Simulation summary

[optB86b-vdW] Cu2GeI4 [C2/m], (100) surface: specific surface energy = 0.2 J/m^2
[r2SCAN+rVV10] BaTiO3 [P63/mmc], (10-10) surface: specific surface energy = 1.0 J/m^2
[r2SCAN+rVV10] Cu2B3N3I2 [P321], (0001) surface, alternative termination: specific surface energy = 0.2 J/m^2
[r2SCAN+rVV10] γ''-NbNi3 [I4/mmm], (112) surface, no spin: specific surface energy = 2.7 J/m^2
[r2SCAN] Hf4NS [P-6m2], (0001) surface, alternative termination: specific surface energy = 1.4 J/m^2
[r2SCAN+rVV10] Pt [Fm-3m], (111) surface: specific surface energy = 2.1 J/m^2 [experiment: Pt (Fm-3m): mean surface energy 2.28 J/m² (solid at melting point)]
[r2SCAN] CaZnSi [P-6m2], (10-10) surface: specific surface energy = 1.1 J/m^2
[r2SCAN+rVV10] epsilon-InAu3, (021) surface: specific surface energy = 0.9 J/m^2
[PBE] NiBa [P6_3/mmc], (10-10) surface, ISPIN = 1: specific surface energy = 0.5 J/m^2
[r2SCAN+rVV10] CuBa2O2Cl [R-3m], (10-11) surface: specific surface energy = 0.7 J/m^2
[PBE] thorium tetraboride [P4/mbm], (100) surface: specific surface energy = 2.3 J/m^2
[r2SCAN] PtCaLiSb [F-43m], (331) surface: specific surface energy = 0.5 J/m^2